Simulation summary

formula & space group & case & method & remark & γ$_{surf}$ [J/m^2] \\
\hline
CoB(001) surface & No. 62 & 3.9 Å slab & DFT-PBE & doubtful: it includes the strain energy of another functional's geometry & 3.16 \\
NiCu & C2/m & (110) surface, 7.2 Å film & DFT-PBE & - & 2.01 \\
HfN(10-10) surface & No. 194 & 10.9 Å slab & PET-OMAD-S (machine-learned potential) & - & 2.04 \\
AgCu(11-20) surface & No. 166 & 8.3 Å slab & WC & doubtful: it includes the strain energy of another functional's geometry & 1.49 \\
Mg$_{2}$SSe(110) surface & No. 123 & 10.6 Å slab & DFT (LDA) & doubtful: it includes the strain energy of another functional's geometry & 0.55 \\
AgIn(11-20) surface & No. 187 & 9.5 Å slab & PET-MAD-S 1.6 (machine-learned potential) & - & 0.52 \\
Pd$_{2}$BiSb(11-20) surface & No. 187 & 8.4 Å slab & r2SCAN+rVV10 & doubtful: it includes the strain energy of another functional's geometry & 0.95 \\
TaNbC$_{2}$(110) surface & No. 123 & 4.4 Å slab & DFT-PBEsol & doubtful: it includes the strain energy of another functional's geometry & 1.85 \\